Compound	Symmetry	System	Functional	Result
Ba₈V₇O₂₂(20-1) surface	C2/m	top layer 2 O (out of BaO₂), then BaO, VO, Ba (out of BaO₂) and O	r2SCAN+U	magnetic moment within the atomic spheres of the uppermost V atoms 0.00 μ_B
Bi₆RuO₁₂(1-10) surface	P-1	top layer Bi, then O	DFT-r2SCAN	magnetic moment within the atomic spheres of the uppermost Ru atoms 1.10 μ_B
WCo₃(100) surface	Pmmn	top layer WCo₃, then WCo₃	DFT-r2SCAN	magnetic moment within the atomic spheres of the uppermost Co atoms 1.53 μ_B
Cs₂Fe(SO₄)₂·6H₂O(010) surface	P2₁/c	top layer O, then OH	r2SCAN+U	magnetic moment within the atomic spheres of the uppermost Fe atoms 3.51 μ_B
Sr₃Fe₂O₅(001) surface	Immm	top layer O, then Sr	r2SCAN+U	magnetic moment within the atomic spheres of the uppermost Fe atoms 3.36 μ_B
Eu₄As₂O(101) surface	I4/mmm	top layer a half-occupied layer of EuO, then Eu	r2SCAN+rVV10	magnetic moment within the atomic spheres of the uppermost Eu atoms 6.69 μ_B
vanadium tetraphosphide(001) surface	C2/c	top layer 2 P, then V	DFT-r2SCAN	magnetic moment within the atomic spheres of the uppermost V atoms 1.54 μ_B
UPd₂Ga(110) surface	Pnma	top layer PdGa, then UPd	DFT-r2SCAN	magnetic moment within the atomic spheres of the uppermost U atoms 2.65 μ_B
Mn₂Co₂₁B₆(100) surface	Fm-3m	top layer a half-occupied layer of Mn, then B	DFT-r2SCAN	magnetic moment within the atomic spheres of the uppermost Mn atoms 3.87 μ_B; magnetic moment within the atomic spheres of the uppermost Co atoms 1.91 μ_B
2H-BaMnO3	P63/mmc	(11-20) surface, ending in O over BaMnO	r2SCAN+U	magnetic moment within the atomic spheres of the uppermost Mn atoms 2.47 μ_B
V₃Sn(001) surface	Cmcm	top layer V₃Sn, then V₃Sn	DFT-r2SCAN	magnetic moment within the atomic spheres of the uppermost V atoms 1.84 μ_B
C1b MnNiSb(100) surface	-	top layer a half-occupied layer of Ni, then MnSb	DFT-r2SCAN	magnetic moment within the atomic spheres of the uppermost Mn atoms 3.94 μ_B
Ba₂IrO₅(001) surface	Pnma	top layer Ba, then O	DFT-r2SCAN	magnetic moment within the atomic spheres of the uppermost Ir atoms 1.02 μ_B
cobalt(II) chromate(110) surface	Cmcm	top layer O, then Cr and 2 O	r2SCAN+U	magnetic moment within the atomic spheres of the uppermost Co atoms 2.51 μ_B
Fe2Si	P-3m1	(0001) surface, ending in half a plane of Fe over Si	DFT-r2SCAN	magnetic moment within the atomic spheres of the uppermost Fe atoms 2.76 μ_B
alpha-cobalt metavanadate(001) surface	-	top layer O, then V	r2SCAN+U	magnetic moment within the atomic spheres of the uppermost Co atoms 2.57 μ_B